DFT results

rev-vdW-DF2 run on PtSi(011) (Si termination, axes b < a < c) with a SiH3 adlayer, 1.58 nm² of surface per periodic cell (remark: the surface itself rearranges; a forced packing, past saturation) finished: work function (10.8 per nm²) = 4.78 eV, mean Bader charge per adsorbate (10.8 per nm²) = 0.17 e
rev-vdW-DF2 run on adsorbed layer of H atoms on Al-terminated NiAl(100), 1.0 nm² of surface per periodic cell finished: work function (23.1 per nm²) = 5.91 eV, mean Bader charge per adsorbate (23.1 per nm²) = -0.62 e
RPBE on rescaled r2SCAN geometries run on RhAl [Pm-3m], free-standing 0.82 nm diameter [100] nanowire, 12 atoms per repeat, as Al6Rh6 (remark: this method missed its lab check on elements' work functions) finished: work function = 4.11 eV
r2SCAN+rVV10 run on pseudomorphic Pt on monolayer WSe2, 1 monolayer finished: work function = 5.19 eV, shortest distance from the first layer to substrate Se = 2.36 Å, Bader charge per atom of the first layer = -0.09 e, magnitude of the top layer's Hirshfeld spin moment per atom = 0.63 μB, top layer's d-band centre relative to the Fermi level = -1.77 eV
r2SCAN+rVV10 run on pseudomorphic molybdenum on iron (100), 3 ML coverage finished: work function = 4.42 eV, shortest distance from the first layer to substrate Fe = 2.56 Å, Bader charge per atom of the first layer = 0.11 e, magnitude of the top layer's Hirshfeld spin moment per atom = 0.04 μB, top layer's d-band centre relative to the Fermi level = -0.13 eV
r2SCAN on rescaled PBEsol geometries run on CoAl [Pm-3m], isolated 1.8 nm thick (110) slab, 9-atomic-layer-thick film (remark: this method missed its lab check on elements' work functions) finished: work function = 4.94 eV
rev-vdW-DF2 run on adlayer of Me-amd on Si-terminated NiSi2(111), 1.15 nm² cell, Me-amd: N,N'-dimethylacetamidinate finished: work function (0.9 per nm²) = 3.32 eV, mean Bader charge per adsorbate (0.9 per nm²) = -0.84 e, work function (1.7 per nm²) = 2.50 eV, mean Bader charge per adsorbate (1.7 per nm²) = -0.89 e, work function (2.6 per nm²) = 1.99 eV, mean Bader charge per adsorbate (2.6 per nm²) = -0.92 e
r2SCAN+rVV10 run on pseudomorphic iridium on zirconium (0001), 2 ML coverage (remark: the slab's magnetism may be an artefact) finished: work function = 5.02 eV, shortest distance from the first layer to substrate Zr = 2.67 Å, magnitude of the top layer's Hirshfeld spin moment per atom = 1.47 μB, top layer's d-band centre relative to the Fermi level = -1.63 eV
RPBE on rescaled r2SCAN geometries run on Mo [Im-3m], isolated 1.12 nm thick (110) slab, slab of 5 atomic layers, ordered Cl adlayer (7.1 atoms/nm²) on the top surface (remark: this method missed its lab check on elements' work functions) finished: work function (mean of the top and bottom faces) = 4.40 eV
rev-vdW-DF2 run on an adlayer of CN on Ir(211), 1.09 nm² cell (remark: the surface itself rearranges; may be far too high, as forms that rebuild the surface were set aside) finished: work function (16.4 per nm²) = 9.55 eV, mean Bader charge per adsorbate (16.4 per nm²) = -0.33 e
rev-vdW-DF2 run on AlCl* on Al-terminated θ-CuAl2(001), 1.46 nm² of surface per periodic cell (remark: lies above a mixture of thinner and denser layers in rev-vdW-DF2) finished: work function (5.5 per nm²) = 4.92 eV, work function (6.8 per nm²) = 5.53 eV
r2SCAN+rVV10 run on pseudomorphic gold on rhodium (100), 3 ML coverage finished: work function = 5.36 eV, shortest distance from the first layer to substrate Rh = 2.86 Å, Bader charge per atom of the first layer = -0.08 e, magnitude of the top layer's Hirshfeld spin moment per atom = 0.00 μB, top layer's d-band centre relative to the Fermi level = -3.71 eV
PBEsol on rescaled r2SCAN geometries run on Cu [Fm-3m], free-standing 1.86 nm thick (111) film, 9 atomic layers, with 9 H atoms/nm² adsorbed in an ordered layer on the top face (remark: this method missed its lab check on elements' work functions) finished: work function (mean of the top and bottom faces) = 4.92 eV
rev-vdW-DF2 run on SiH3 adsorbed on Co/Si-terminated CoSi(100), 1.17 nm² of surface per periodic cell finished: work function (4.3 per nm²) = 4.65 eV, mean Bader charge per adsorbate (4.3 per nm²) = 0.07 e, work function (5.1 per nm²) = 4.66 eV, mean Bader charge per adsorbate (5.1 per nm²) = 0.07 e, work function (6.0 per nm²) = 4.64 eV, mean Bader charge per adsorbate (6.0 per nm²) = 0.08 e
DFT-r2SCAN run on MoP [P-6m2], isolated 1.68 nm thick (10-10) slab, 12-atomic-layer slab, asymmetrically terminated, topmost layer P (remark: this method missed its lab check on elements' work functions) finished: work function (mean of the top and bottom faces) = 4.75 eV
rev-vdW-DF2 run on adsorbed Al(CH3) on the (0001) surface of ruthenium, 1.02 nm² of surface per periodic cell finished: work function (8.8 per nm²) = 4.63 eV, mean Bader charge per adsorbate (8.8 per nm²) = 1.08 e, work function (9.8 per nm²) = 4.71 eV, mean Bader charge per adsorbate (9.8 per nm²) = 1.10 e, work function (11.8 per nm²) = 3.88 eV, mean Bader charge per adsorbate (11.8 per nm²) = 1.09 e